First-principles data

We ran RPBE on a substitutional bismuth impurity neighboring a substitutional sulfur impurity (BiGe–SGe) in diamond-cubic germanium (space group Fd-3m) (at the experimental lattice constant, q = -1, point group Cs) and found that its mean distance from S to 2 Ge neighbours (for the defect's S, 64-site cell, one k-point) is 2.303 Å.

When a free-standing 2.92 nm thick (110) film of cubic platinum dialuminide (space group Fm-3m) (number of atomic layers N = 14) is calculated with RPBE on rescaled r²SCAN geometries, the density of states at the Fermi level is 0.407 states/(eV atom).

We ran r²SCAN on Cl trapped at a vacancy in hexagonal titanium (space group P6_3/mmc) (Cl neighboring 5 Ti, incl. vacancy formation, μ_Cl from HCl with H2 as product) (remark: not checked against measurements) and found that its solution energy (without zero-point energy) is 1.50 eV and its solution energy (with zero-point energy) is 1.50 eV.

We ran LAK on r²SCAN geometries on an O atom (bonded to 1 In and 2 Ga; to 2 In and 2 Ga without the defect; 3.12 Å from the defect) at an O vacancy (charge +2; the missing O was bonded to 1 In, 1 Ga and 1 Zn; nearest metals Zn at 2.4 Å, Ga at 2.8 Å, In at 2.9 Å, Ga at 3.1 Å and Ga at 3.2 Å) in amorphous multicomponent oxide with In, Ga and Zn cations in a mole ratio of 1:2:1 (remark: such values missed their lab check; a learned potential made the glass; the sign means little, as η is near 1) and found that its quadrupole coupling C_Q of ¹⁷O is 2.62 MHz.

We ran rev-vdW-DF2 on the reaction MoBr4(g) + 1/2 N2H4(g) → MoN(s) + 2 Br2(g) + H2(g) (remark: this method missed its lab check, putting depositions too far uphill) and found that its electronic reaction energy is 1.34 eV, its reaction free energy with each gas at 1 bar (200 °C) is 0.46 eV, its reaction free energy with each gas at 1 bar (300 °C) is 0.33 eV and its reaction free energy with each gas at 1 bar (400 °C) is 0.20 eV.

We ran rev-vdW-DF2 on the reaction HCOOH* → HCOO* + H* on Mo(321) precovered with 6.3 Br per nm² (1.11 nm² cell) and found that its O-H distance in the transition state (breaking bond) is 1.23 Å, its magnitude of the transition state's imaginary frequency (rigid slab) is 1122 cm-1, its net Bader charge on the adsorbate in the transition state is -0.40 e and its zero-point correction to the forward barrier is -0.13 eV.

We ran r²SCAN on an O atom (bonded to 4 In; 3.44 Å from the defect) at an O vacancy (charge +2; the missing O was bonded to 4 In; nearest metals In at 2.0 Å, In at 2.3 Å, In at 2.3 Å, In at 2.4 Å and Ga at 3.8 Å) in amorphous multicomponent oxide with In, Ga and Zn cations in a mole ratio of 2:3:1 (remark: such values missed their lab check; a learned potential made the glass; includes a lasting rearrangement of the glass) and found that its quadrupole coupling C_Q of ¹⁷O is 2.97 MHz and its field-gradient asymmetry η is 0.40.

When H3PO4 attack on the phosphosilicate glass (PSG) model cluster PO(OH)2-OPO(OH)2 in water with rupture of the P–O bond (3 further explicit waters, etchant at 1 mol/L, a second alternative to the lowest path found, dissociative path) is calculated with r²SCAN-D4/SMD//B3LYP-D4 (remark: this method missed its lab check; rough, as a constrained structure stands in for a saddle), the Gibbs energy barrier at 25 °C (largest rise from the reactants or any minimum reached first) is 120.4 kJ/mol.